Q: What does DFT (PBEsol) give for InAs (F4̄3m, No. 216) ((110)[11̄0] shear loading, all other σ_ij = 0) (remark: the same calculation in r2SCAN missed its lab check; another distortion may set in much earlier)?
A: The ideal shear strength (ISS) taken as the first peak in true stress is 3.59 GPa.

Task: estimate the r2SCAN meta-GGA result for MoP (P6̄m2, No. 187) (WC structure, sheared on the (0001) plane in the [21̄1̄0] direction, all other stresses zero) (remark: this method missed its lab check; in r2SCAN an instability sets in before the peak).
Answer: ideal shear strength (ISS) taken as the first peak in true stress 27.7 GPa and ratio of ideal shear strength to shear modulus 0.158

Task: estimate the HSE06 on r2SCAN geometries result for an ordered substitutional alloy with Sn occupying 1/8 of the Ge sites in Ge (Fd3̄m, No. 227) (P4̄3m Ge₇Sn cell, zero net charge, (111)[112̄] shear deformation with all other strains free to relax) (remark: not checked against measurements; a rough estimate, from a coarse k-mesh; earlier instabilities weren't tested).
Answer: theoretical shear strength estimated at the r2SCAN peak-stress strain 5.86 GPa

Q: What does r2SCAN meta-GGA give for InN (P63mc) (wurtzite structure, in shear on (0001) along [1-100], other stresses relaxed) (remark: this method missed its lab check)?
A: The ideal shear strength (ISS) taken as the first peak in true stress is 10.6 GPa and the ratio of ideal shear strength to shear modulus is 0.209.